W (Im-3m), Zn substituting for W, 1 in 32 / rev-vdW-DF2 / density of states within about 0.4 eV of the Fermi level: 0.446 states/eV per atom